First-principles data

Pca2₁ HfO₂ with 3.12% Sr on cation sites, compensated by vacancies on 1.56% of O sites, (001) film at +3% biaxial strain, one quasi-random Hf31SrO63 cell, single domain, axis 1 the long one and 3 along the polarization as counted from fluorite by GGA-PBEsol (remark: not checked against measurements) → elastic stiffness coefficient c44 (Voigt notation) 76 GPa, elastic stiffness coefficient c55 (Voigt notation) 33 GPa, elastic stiffness coefficient c66 (Voigt notation) 83 GPa
ferroelectric Pca21-phase HfO₂ with uncompensated V_O (1.56% of O sites), stress-free, Hf32O63 cell, single domain, axis 1 the long one and 3 along the polarization as counted from fluorite by r²SCAN (remark: not checked against measurements) → elastic stiffness coefficient c44 (Voigt notation) 97 GPa, elastic stiffness coefficient c55 (Voigt notation) 94 GPa, elastic stiffness coefficient c66 (Voigt notation) 137 GPa
Pca2₁ HfO₂ with 3.12% Ba on cation sites, compensated by vacancies on 1.56% of O sites, (001) film at +1% biaxial strain, one quasi-random Hf31BaO63 cell, single domain, axis 1 the long one and 3 along the polarization as counted from fluorite by r²SCAN (remark: not checked against measurements) → elastic stiffness coefficient c44 (Voigt notation) 89 GPa, elastic stiffness coefficient c55 (Voigt notation) 74 GPa, elastic stiffness coefficient c66 (Voigt notation) 110 GPa
Pca2₁ Hf₀.₅Zr₀.₅O₂ with 6.25% Er on cation sites, compensated by vacancies on 1.56% of O sites, (111) film at -2% biaxial strain, one quasi-random Hf15Zr15Er2O63 cell, single domain, axis 1 the long one and 3 along the polarization as counted from fluorite by GGA-PBEsol (remark: not checked against measurements) → elastic stiffness coefficient c44 (Voigt notation) 82 GPa, elastic stiffness coefficient c55 (Voigt notation) 83 GPa, elastic stiffness coefficient c66 (Voigt notation) 119 GPa
Pca2₁ ZrO₂ with 6.25% Al on cation sites, compensated by vacancies on 1.56% of O sites, (111) film at 0% biaxial strain, one quasi-random Zr30Al2O63 cell, single domain, axis 1 the long one and 3 along the polarization as counted from fluorite by r²SCAN (remark: not checked against measurements) → elastic stiffness coefficient c44 (Voigt notation) 69 GPa, elastic stiffness coefficient c55 (Voigt notation) 49 GPa, elastic stiffness coefficient c66 (Voigt notation) 86 GPa
Hf₀.₅Zr₀.₅O₂:Ge (Pca2₁, Ge on 18.8% of cation sites), stress-free, one quasi-random Hf13Zr13Ge6O64 cell, single domain, axis 1 the long one and 3 along the polarization as counted from fluorite by DFT-LDA (remark: not checked against measurements) → elastic stiffness coefficient c44 (Voigt notation) 70 GPa, elastic stiffness coefficient c55 (Voigt notation) 39 GPa, elastic stiffness coefficient c66 (Voigt notation) 90 GPa
Pca2₁ HfO₂ with 6.25% Sr on cation sites, compensated by vacancies on 3.12% of O sites, stress-free, one quasi-random Hf30Sr2O62 cell, single domain, axis 1 the long one and 3 along the polarization as counted from fluorite by GGA-PBEsol (remark: not checked against measurements) → elastic stiffness coefficient c44 (Voigt notation) 85 GPa, elastic stiffness coefficient c55 (Voigt notation) 76 GPa, elastic stiffness coefficient c66 (Voigt notation) 105 GPa
Pca2₁ ZrO₂ with 6.25% Gd on cation sites, compensated by vacancies on 1.56% of O sites, (111) film at -2% biaxial strain, one quasi-random Zr30Gd2O63 cell, single domain, axis 1 the long one and 3 along the polarization as counted from fluorite by r²SCAN (remark: not checked against measurements; the polar phase is strongly distorted) → elastic stiffness coefficient c44 (Voigt notation) 59 GPa, elastic stiffness coefficient c55 (Voigt notation) 59 GPa, elastic stiffness coefficient c66 (Voigt notation) 91 GPa
Pca2₁ ZrO₂ with 6.25% K on cation sites, compensated by vacancies on 4.69% of O sites, stress-free, one quasi-random Zr30K2O61 cell, single domain, axis 1 the long one and 3 along the polarization as counted from fluorite by DFT-LDA (remark: not checked against measurements; a more distorted form of the stress-free polar phase is lower) → elastic stiffness coefficient c44 (Voigt notation) 75 GPa, elastic stiffness coefficient c55 (Voigt notation) 79 GPa, elastic stiffness coefficient c66 (Voigt notation) 101 GPa
polar orthorhombic (Pca21) HfO₂ with La on 6.25% of the cation sites and Nb on 6.25% of the cation sites, (001) film at 0% biaxial strain, one quasi-random Hf28La2Nb2O64 cell, single domain, axis 1 the long one and 3 along the polarization as counted from fluorite by DFT-LDA (remark: not checked against measurements) → elastic stiffness coefficient c44 (Voigt notation) 90 GPa, elastic stiffness coefficient c55 (Voigt notation) 91 GPa, elastic stiffness coefficient c66 (Voigt notation) 131 GPa
Pca2₁ HfO₂ with 18.8% La on cation sites, compensated by vacancies on 4.69% of O sites, stress-free, one quasi-random Hf26La6O61 cell, single domain, axis 1 the long one and 3 along the polarization as counted from fluorite by r²SCAN (remark: not checked against measurements; the polar phase is strongly distorted) → elastic stiffness coefficient c44 (Voigt notation) 76 GPa, elastic stiffness coefficient c55 (Voigt notation) 66 GPa, elastic stiffness coefficient c66 (Voigt notation) 67 GPa
Pca2₁ ZrO₂ with 3.12% Ca on cation sites, compensated by vacancies on 1.56% of O sites, (001) film at -2% biaxial strain, one quasi-random Zr31CaO63 cell, single domain, axis 1 the long one and 3 along the polarization as counted from fluorite by GGA-PBEsol (remark: not checked against measurements) → elastic stiffness coefficient c44 (Voigt notation) 80 GPa, elastic stiffness coefficient c55 (Voigt notation) 85 GPa, elastic stiffness coefficient c66 (Voigt notation) 124 GPa
polar orthorhombic (Pca21) HfO₂ with La on 12.5% of the cation sites and W on 6.25% of the cation sites, stress-free, one quasi-random Hf26La4W2O64 cell, single domain, axis 1 the long one and 3 along the polarization as counted from fluorite by r²SCAN (remark: not checked against measurements) → elastic stiffness coefficient c44 (Voigt notation) 75 GPa, elastic stiffness coefficient c55 (Voigt notation) 57 GPa, elastic stiffness coefficient c66 (Voigt notation) 92 GPa
Pca2₁ ZrO₂ with 6.25% La on cation sites, compensated by vacancies on 1.56% of O sites, stress-free, one quasi-random Zr30La2O63 cell, single domain, axis 1 the long one and 3 along the polarization as counted from fluorite by HSE (remark: not checked against measurements) → elastic stiffness coefficient c44 (Voigt notation) 83 GPa, elastic stiffness coefficient c55 (Voigt notation) 68 GPa, elastic stiffness coefficient c66 (Voigt notation) 102 GPa
polar orthorhombic (Pca21) Hf0.5Zr0.5O2 with Y on 6.25% of the cation sites and compensating vacancies on 1.56% of the O sites, (111) film at -2% biaxial strain, one quasi-random Hf15Zr15Y2O63 cell, single domain, axis 1 the long one and 3 along the polarization as counted from fluorite by DFT-LDA (remark: not checked against measurements) → elastic stiffness coefficient c44 (Voigt notation) 86 GPa, elastic stiffness coefficient c55 (Voigt notation) 89 GPa, elastic stiffness coefficient c66 (Voigt notation) 127 GPa
polar orthorhombic (Pca21) Hf0.5Zr0.5O2, (111) film at +2% biaxial strain, one quasi-random Hf16Zr16O64 cell, single domain, axis 1 the long one and 3 along the polarization as counted from fluorite by r²SCAN (remark: not checked against measurements) → elastic stiffness coefficient c44 (Voigt notation) 84 GPa, elastic stiffness coefficient c55 (Voigt notation) 65 GPa, elastic stiffness coefficient c66 (Voigt notation) 110 GPa